DFT results

Q: What does HSE06 on r2SCAN geometries give for an O atom (bonded to 1 In, 1 Ga and 2 Zn; 2.93 Å from the defect) at an O vacancy holding one H (charge +1; as H on metal; the missing O was bonded to 2 In and 1 Zn; nearest metals In at 1.7 Å, In at 2.4 Å, Ga at 3.1 Å, Zn at 3.3 Å and In at 3.6 Å) in reduced-density amorphous InGaZnO<sub>4</sub> (ρ = 4.75 g cm⁻³) (remark: such values missed their lab check; a learned potential made the glass)?
A: The C_Q(¹⁷O) is 3.16 MHz.